Simulation summary

r²SCAN gives Dy2BC (#12) a crystal density of 7.65 g/cc, an energy above the lowest-energy combination of other phases of 5 meV atom⁻¹ and a density of states at the Fermi level of 0.39 per eV per atom.
r²SCAN gives Sc4MgZn5 (P4/mmm) a crystal density of 4.83 g/cc, an energy above the lowest-energy combination of other phases of 31 meV atom⁻¹, a crystal binding energy relative to isolated atoms of 2.86 eV atom⁻¹ and a density of states at the Fermi level of 0.65 per eV per atom.
r²SCAN gives Ga8BiAs7 (#216) a crystal density of 5.63 g/cc, an energy above the lowest-energy combination of other phases of 37 meV atom⁻¹ and a crystal binding energy relative to isolated atoms of 3.18 eV atom⁻¹.
r²SCAN predicts that Ag8In (#139) has a crystal density of 10.15 g/cc, an energy above the lowest-energy combination of other phases of 7 meV atom⁻¹, a crystal binding energy relative to isolated atoms of 2.84 eV atom⁻¹ and a density of states at the Fermi level of 0.26 per eV per atom.
r²SCAN predicts that Th3InC2 (P63/mmc) has a crystal density of 9.78 g/cc, an energy above the lowest-energy combination of other phases of 2 meV atom⁻¹, a crystal binding energy relative to isolated atoms of 6.33 eV atom⁻¹ and a density of states at the Fermi level of 0.73 per eV per atom.
HSE gives PbHo2O2 (#139) a crystal density of 9.31 g/cc and an energy above the lowest-energy combination of other phases of -37 meV atom⁻¹.
r²SCAN gives NaTaB4 (P6/mmm) a crystal density of 6.68 g/cc, an energy above the lowest-energy combination of other phases of 2 meV atom⁻¹, a crystal binding energy relative to isolated atoms of 6.07 eV atom⁻¹ and a density of states at the Fermi level of 0.08 per eV per atom.
r²SCAN predicts that AgZnGaSe3 (#9) has a crystal density of 5.50 g/cc, an energy above the lowest-energy combination of other phases of 19 meV atom⁻¹ and a crystal binding energy relative to isolated atoms of 3.09 eV atom⁻¹.